{"formula": "CuV2O6", "sg": "C2/c", "xc": "r2SCAN+U", "rigidity modulus [GPa]": 31, "modulus of elasticity [GPa]": 82}
{"formula": "Ti4TaN6", "sg": "C2/m", "xc": "r²SCAN", "calculated band gap [eV]": 0.00}